Simulation summary

When Au2Si [Fm-3m] is calculated with r²SCAN, the elastic constant C44 is 31.45 GPa, the Hill-averaged Poisson ratio is 0.390, the longitudinal wave speed c_L in a polycrystal is 3.657 km s⁻¹, the polycrystalline transverse sound velocity is 1.553 km s⁻¹ and the Debye temperature Θ_D from the average sound velocity is 199.9 K. When GaSiP [R3m] is calculated with PET-OMat-S (machine-learned potential), the elastic constant C44 is 45.64 GPa, the Hill-averaged Poisson ratio is 0.230, the empirically estimated Vickers hardness is 7.962 GPa, the longitudinal wave speed c_L in a polycrystal is 6.609 km s⁻¹, the polycrystalline transverse sound velocity is 3.916 km s⁻¹ and the Debye temperature Θ_D from the average sound velocity is 470.1 K. We ran WC on the cobalt copper arsenide CoCuAs [F-43m] and found that its elastic constant C44 is 45.79 GPa, its Hill-averaged Poisson ratio is 0.413, its longitudinal wave speed c_L in a polycrystal is 4.798 km s⁻¹, its polycrystalline transverse sound velocity is 1.847 km s⁻¹ and its Debye temperature Θ_D from the average sound velocity is 259.6 K. We ran rigid-ion Morse (force field) on MnAl2GeO6 [R3] and found that its elastic constant C44 is 80.23 GPa, its Hill-averaged Poisson ratio is 0.296, its longitudinal wave speed c_L in a polycrystal is 8.341 km s⁻¹, its polycrystalline transverse sound velocity is 4.492 km s⁻¹ and its Debye temperature Θ_D from the average sound velocity is 708.5 K. We ran MACE-MPA-0 (machine-learned potential) on CePt2Zn3 [P6/mmm] and found that its elastic constant C44 is 44.44 GPa, its Hill-averaged Poisson ratio is 0.322, its longitudinal wave speed c_L in a polycrystal is 3.881 km s⁻¹, its polycrystalline transverse sound velocity is 1.990 km s⁻¹ and its Debye temperature Θ_D from the average sound velocity is 254.0 K. When NiRuF6 [P312] is calculated with PET-OMat-S (machine-learned potential), the elastic constant C44 is 44.57 GPa, the Hill-averaged Poisson ratio is 0.277, the longitudinal wave speed c_L in a polycrystal is 4.769 km s⁻¹, the polycrystalline transverse sound velocity is 2.649 km s⁻¹ and the Debye temperature Θ_D from the average sound velocity is 381.5 K. When Co2Pt2Cu3 intermetallic [I4mm] is calculated with EAM (force field), the elastic constant C44 is 83.56 GPa, the Hill-averaged Poisson ratio is 0.351, the longitudinal wave speed c_L in a polycrystal is 4.088 km s⁻¹, the polycrystalline transverse sound velocity is 1.958 km s⁻¹ and the Debye temperature Θ_D from the average sound velocity is 283.9 K. When the magnesium bismuth iodide Mg2BiI [P4/mmm] is calculated with GGA-PBEsol, the elastic constant C44 is 19.70 GPa. When the cadmium tin telluride Cd4SnTe5 [R-3m] is calculated with SevenNet-l3i5 (machine-learned potential), the elastic constant C44 is 19.78 GPa, the Hill-averaged Poisson ratio is 0.324, the longitudinal wave speed c_L in a polycrystal is 3.213 km s⁻¹, the polycrystalline transverse sound velocity is 1.640 km s⁻¹ and the Debye temperature Θ_D from the average sound velocity is 176.8 K. We ran MACE-MPA-0 (machine-learned potential) on Mg4IrPtIn2 intermetallic [P-6m2] and found that its elastic constant C44 is 26.23 GPa, its Hill-averaged Poisson ratio is 0.350, its longitudinal wave speed c_L in a polycrystal is 3.948 km s⁻¹, its polycrystalline transverse sound velocity is 1.898 km s⁻¹ and its Debye temperature Θ_D from the average sound velocity is 234.1 K. When SnGeO4 [I-4m2] is calculated with SevenNet-l3i5+D3(BJ) (machine-learned potential), the elastic constant C44 is 48.94 GPa, the Hill-averaged Poisson ratio is 0.334, the longitudinal wave speed c_L in a polycrystal is 6.362 km s⁻¹, the polycrystalline transverse sound velocity is 3.177 km s⁻¹ and the Debye temperature Θ_D from the average sound velocity is 458.6 K. We ran PET-MAD-S 1.6 (machine-learned potential) on Ta5Al3 intermetallic [I4/mcm] and found that its elastic constant C44 is 56.02 GPa, its Hill-averaged Poisson ratio is 0.290, its longitudinal wave speed c_L in a polycrystal is 4.803 km s⁻¹, its polycrystalline transverse sound velocity is 2.610 km s⁻¹ and its Debye temperature Θ_D from the average sound velocity is 338.0 K.